Computed values

When the reaction H2O + Hf(OH)3(NHHf(OH)3) → Hf(OH)3(NH2) + Hf(OH)4 in aqueous solution (undissociated molecules at 1 mol/L in pure water, no explicit solvent) is calculated with ωB97M-V/SMD//B3LYP-D4 (remark: checked against only a few measurements), the Gibbs energy of reaction at 25 °C is -54.4 kJ/mol and the electronic energy of reaction is -42.3 kJ/mol.
When one NH3 molecule in organosilica glass (SiCOH) with equimolar CH3 and Si (model composition Si22C22O33H66) is calculated with rev-vdW-DF2 on r²SCAN+rVV10 geometries (remark: not checked against measurements; the glass is a bond-switching model; in some cells what the saddle joins is unconfirmed, or the barrier is only a lower bound for its path, or a lower path may be missing, or one of the path's saddles is unconfirmed, so the barrier may be too low, or the top is approximate, as no saddle converged, or the gas only turns or shifts at the saddle), the barrier to permeation (highest point of the easiest path through the glass, relative to the free gas, median over 5 cells) is 0.06 eV and the barrier to diffusion (highest point of the easiest path through the glass, relative to the lowest site, median over 5 cells) is 0.43 eV.
We ran DFT (r2SCAN) on YIrGe2 in Immm (r2SCAN structure, axes a < b < c) and found that its mean Fermi velocity is 5.63 ×10⁵ m/s.
When the elementary step N2H4* → NH2NH* + H* on O-covered Mo(110) with 10.7 preadsorbed O atoms per nm² (1.12 nm² cell) is calculated with rev-vdW-DF2 (remark: this method missed its lab check on clean surfaces' barriers; the layer has a lower arrangement that the search missed; the barrier may be too high, as the path starts above the reactants' lowest state; any barrier to entering the layer is left out), the energy of the transition state relative to the gas-phase reactant is -0.94 eV.
We ran DFT (r2SCAN) on P21/c Hf0.5Zr0.5O2 with 12.5% of the cations replaced by Ti (clamped to the polar phase's (001) plane at +2% biaxial strain, in its own lowest orientation, one quasi-random Hf14Zr14Ti4O64 cell) (remark: not checked against measurements) and found that its mean static permittivity (at fixed strain) is 21.5, its static permittivity normal to the film (at fixed strain, with its long axis in the film's plane and its twofold axis in the film's plane) is 25.2, its mean optical permittivity is 4.91, its lowest principal static permittivity (at fixed strain) is 16.9, its middle principal static permittivity (at fixed strain) is 22.1 and its highest principal static permittivity (at fixed strain) is 25.5.
When C at the Σ3 (111)[1-10] symmetric tilt grain boundary in fcc Ir (one solute atom per 0.77 nm²) is calculated with RPBE (remark: the same calculation in r2SCAN missed its lab check), the segregation energy from an interstitial site in bulk Ir (negative if bound) (most stable site) is 0.01 eV.
When gaseous F3NO (name: trifluoramine oxide) is calculated with ωB97X-D3(BJ), the zero-point energy is 0.437 eV, the lowest harmonic wavenumber is 420 cm-1 and the highest harmonic wavenumber is 1769 cm-1.
When an O atom (neighbours Zn at 1.93 Å (which has 4 O), Zn at 2.05 Å (4 O), In at 2.07 Å (4 O), Zn at 2.39 Å (5 O); 2.74 Å from the defect) at interstitial H (charge 0; as H on metal; nearest metals In at 2.2 Å, Ga at 2.7 Å, Ga at 2.9 Å, Zn at 3.0 Å and Zn at 3.0 Å) in amorphous oxide with a metal composition of In:Ga:Zn = 1:3:2 is calculated with LAK on r²SCAN geometries (remark: a learned potential made the glass; this form is never the stable one in HSE06), the net s spin on the atom (in its PAW sphere) is 0.001 electrons and the net p spin on the atom (in its PAW sphere) is 0.066 electrons.
When the gas-phase addition Mo((CH3)3CN)2(N(CH3)2)2 + H2O → Mo((CH3)3CNH)((CH3)3CN)(N(CH3)2)2(OH) is calculated with ωB97X-D3(BJ), the Hirshfeld charge on the Mo in the product is 0.82 e.
We ran harmonic transition-state theory on rev-vdW-DF2 on the elementary step RhCl(CO)2* → Rh(CO)2* + Cl* on B-covered Rh(111) with 23.8 preadsorbed B atoms per nm² (1.01 nm² cell) (remark: this method missed its lab check on clean surfaces' barriers; the layer has a lower arrangement that the search missed; the barrier may be too high, as the path starts above the reactants' lowest state; the saddle has no imaginary mode on a rigid slab; the surface itself rearranges; the layer rearranges into a lower form than its reference; may be too fast, as any rise to the separated fragments isn't counted) and found that its log10 of the reaction probability per collision from the gas (300 °C) is 0.0.
We ran HSE06 ΔSCF on r²SCAN+rVV10 geometries on a surface Hf atom (bonded to 6 O, and to N of the adsorbate; 1.8 Å below the adsorbate-free surface's top heavy atom; one of 2 alike) beside the adsorbed product of the step O-H* + HfCp(NMe2)3 → O-Hf(NMe2)3* + CpH on hydroxylated monoclinic HfO2(-111), with 2.3 terminal OH and 2.3 bridging OH per nm² (coverage 0.76 per nm²) (remark: its lab check passed, but had no case like this; its calibration, in a metal, may not carry over; the product may have lower forms; less sure for a transition metal in a compound) and found that its core-level Hf 4f7/2 binding energy (from the vacuum level of the adsorbate-free surface, calibrated to one measured line) is 21.31 eV.
When the isolated neutral Cl–Au diatomic system (lowest electronic state found, head-on collision, by centre-of-mass energy) is calculated with scalar-relativistic LDA (remark: not checked against measurements), the distance of closest approach (at 1000 eV) is 0.608 Å and the distance of closest approach (at 3000 eV) is 0.4275 Å.